Calculated properties

trigonal Co3RuPd2 in P-3m1, trigonal by r2SCAN → formation energy 0.1 eV per atom